{"formula": "CrB-type strontium monogermanide", "xc": "derived from the RPA on formation and cohesion (on PBEsol's orbitals)", "RPA formation energy of the compound per Sr atom [eV]": -1.31}
{"formula": "Sr2Ga3", "sg": "Cmcm", "xc": "derived from the RPA on formation and cohesion (on PBEsol's orbitals)", "RPA formation energy of the compound per Sr atom [eV]": -1.23}